Computed values

Calculations on the band of the antisymmetric Si-O stretch of O bonded to two Si (one mode per cell) at the reacting site before the step O-SiMe3* + Si2Cl6 → O-Si(SiCl3)Cl2* + SiMe3Cl (earlier: SiMe3(NMe2) binds at O-H and loses NMe2 as HNMe2; SiCl3 = trichlorosilyl) on Q³ α-cristobalite SiO2(101) surface (4.9 SiOH nm⁻²) (slab model with a cell area of 1.6 nm²) with rev-vdW-DF2 yield a mean bond distance of the stretching bonds of 1.640 Å.